Simulation summary

Within PBE+D3(BJ), W3MoSe8 (#25) (+3.6% strain along the [010] axis, no transverse cell relaxation) (remark: doubtful) is found to have a mean electron effective mass of 0.75 m_e.

Mo2CrN3 (#167) was studied in MACE-MPA-0 (machine-learned potential), where its bulk modulus equals 359 GPa.

InGaAl2O6 (#146) ((0001) in-plane biaxial strain of +0.8%) was studied in HSE06@PBE, where its computed band gap equals 4.37 eV.

Within LDA, a two-dimensional crystal of Bi2S3 is found to have a mean electron effective mass of 0.31 m_e.

AuMnSi (#216) was studied in r2SCAN, where its density of states within about 0.2 eV of the Fermi level equals 0.247 states/eV per atom, its mean Fermi velocity equals 9.091 10⁵ m/s, its spin polarisation near the Fermi level equals 46.42 % and its largest spin moment on one atom equals 4.091 μB.

Within PET-OMAD-S (machine-learned potential), Ni3Sn2Sb2 (C2/m) (+2% biaxial strain in the (100) plane) is found to have a volume of 18.1 Å³/atom.

Within PBE, Sc5AlN6 (#12) (-0.5% uniaxial strain parallel to [100]) is found to have a computed band gap of 0.22 eV.

TiO2 (#225) (using the ZrO2 cell parameters) was studied in r2SCAN (remark: without LO-TO splitting), where its highest zone-center phonon frequency equals 454 cm-1. Experimentally, unstrained TiO2 (rutile, P42/mnm) has a highest zone-centre phonon of 826 cm⁻¹ (Raman-active B2g mode).